Computed values

Compound & Space group & System & Method & Remark & E$_{form}$ [eV] \\
\hline
Bi$_{4}$As$_{3}$ & R$\bar{3}$m & neutral carbon interstitial defect, supercell of 28 atoms, under bismuth-rich conditions & SevenNet-0 (machine-learned potential) & - & 3.02 \\
AlGaRh$_{2}$Fe$_{2}$Ti$_{2}$ & P$\bar{4}$m2 & neutral titanium antisite on the iron site, relative to the pure elements, supercell of 32 atoms & MACE-MPA-0 (machine-learned potential) & - & 0.79 \\
ZnNi$_{4}$U & F$\bar{4}$3m & neutral vacant nickel site, relative to the pure elements, supercell of 24 atoms & optB86b-vdW & doubtful: it includes the strain energy of another functional's geometry & 1.60 \\
Ti$_{2}$MnO$_{4}$ & I4$_{1}$/amd & neutral vacant titanium site, relative to the pure elements, supercell of 28 atoms & AM05 & doubtful: it includes the strain energy of another functional's geometry & 1.70 \\
KBPO$_{4}$F & Cc & neutral vacant phosphorus site, relative to the pure elements, supercell of 48 atoms & TM & doubtful: it includes the strain energy of another functional's geometry & 11.32 \\
ordered ScIn$_{0.8}$Ga$_{0.2}$ & P4/mmm & neutral scandium antisite on the gallium site, relative to the pure elements, supercell of 40 atoms & PET-MAD-S 1.6 (machine-learned potential) & - & 1.43 \\
Ir$_{2}$Ru$_{4}$MoW & Amm2 & neutral ruthenium antisite on the iridium site, relative to the pure elements, supercell of 32 atoms & r²SCAN & - & 0.61 \\
GeBiSbTe4 & P2 & neutral Sb antisite on the Bi site (Sb(Bi)) (site 1 of 2), 28-site supercell, all Δμ = 0 relative to the elemental phases & HSE06 & doubtful: it includes the strain energy of another functional's geometry & 0.28 \\